Computed values

## ordered Zr₀.₅Ti₀.₅Si₂ in Amm2, (010) face, 5.4 Å film
PET-OMat-S (machine-learned potential) results
surface energy: 1.88 J/m²

## In₂GaAsSb₂ in P3m1, (112̄0) face, 4.4 Å film
r²SCAN results
mean distance to the nearest neighbour: 2.612 Å
distance between the film's outermost nuclei: 3.127 Å
shortest distance between two atoms: 2.593 Å

## MgZn₂Te₃ in Cm, V_Mg (q = 0) (site 1 of 2), 36-atom cell
r²SCAN results
calculated widest gap near the Fermi level: 1.754 eV
calculated gap between filled and empty levels: 0.000 eV

## zinc blende HgTe, (110) face, 11.5 Å film
GGA-PBEsol results
electron affinity: 4.46 eV
experimental value: HgTe (F-43m): electron affinity = 5.5 eV

## ZrP₂ in Pnma
GGA-PBE results
density of states within about 0.4 eV of the Fermi level: 0.180 states/eV per atom

## TaNb₂ in Fmmm, (001) face, 14.0 Å film
GGA-PBE results
surface energy: 2.03 J/m²

## LaLuO₃ in P3m1, (112̄0) face, 7.5 Å film
GGA-PBEsol results
remark: doubtful: it includes the strain energy of another functional's geometry
surface energy: 1.06 J/m²

## Ba3ZrTi2O9 in Cmm2, F substituting for O (next to 2 Ti), 1 in 18
SevenNet-l3i5 (machine-learned potential) results
substitution energy: -0.70 eV

## ZnS in P4₂/mnm, (001) face, 15.2 Å film
GLLB-SC results
calculated smallest direct gap: 4.156 eV
experimental value: bulk ZnS (β, F-43m): band gap = 3.6 eV (0 K)

## Zn2In2Se3S in P4/mmm
PET-OMat-S (machine-learned potential) results
elastic Debye temperature: 256.4 K

## InGaAlP3 in Cm, (010) surface, 7.9 Å film
HSE06@PBE results
calculated band gap: 2.08 eV

## Sn4Ge9Si3 in P3m1
LDA results
formation energy: 0.09 eV per atom

## B₅N₂P₃ in Imm2, (010) face, 22.2 Å film
GGA-PBE results
work function: 5.16 eV

## ordered GaSe₀.₅S₀.₅ in P6₃mc, 2D form, 2 layers
r2SCAN+D3(BJ) results
cleavage energy: 0.27 J/m²

## ordered Ge₁.₅Si₁.₅N₄ in P6̄, In_Si, 1 in 6
r²SCAN results
remark: doubtful: it includes the strain energy of another functional's geometry
substitution energy: 5.67 eV

## ordered W₀.₅Mo₀.₅Se₂ in C2/m, 2D form, 2 layers
PBE+D3(BJ) results
cleavage energy: 0.58 J/m²

## cuprostibite (Cu₂Sb)
GGA-PBEsol results
density of states within about 0.4 eV of the Fermi level: 0.295 states/eV per atom

## ordered WGe₀.₅Si₁.₅ in P2/m, Ge_Si (q = 0) (next to 1 Ge, 4 Si and 5 W), 24-atom cell
revTPSS results
density of states within about 0.4 eV of the Fermi level: 0.153 states/eV per atom

## CsPbI₃ in I4/mcm, S_I (4-fold site), 16.7% S
LDA results
remark: doubtful
net spin moment of the cell: 0.211 μB
largest spin moment on one atom: 0.097 μB

## Bi₂Te₂Se in R3̄m, 2D form, 3 layers
LDA results
ionization energy: 5.28 eV

## orthorhombic CrB
r²SCAN results
density of states within about 0.4 eV of the Fermi level: 0.625 states/eV per atom

## ScInAl₂N₄ in P3m1, (112̄0) face, 5.0 Å film
HSE results
calculated band gap: 2.24 eV

## ordered InSe₀.₅S₀.₅ in R3m
PBE+D3(BJ) results
volume: 27.4 Å³ per atom

## ordered ZnS₀.₅Se₀.₅ in P3m1, V_Zn (q = 0) (site 4 of 6), 48-atom cell, from the pure elements
MACE-MPA-0 (machine-learned potential) results
formation energy: 2.90 eV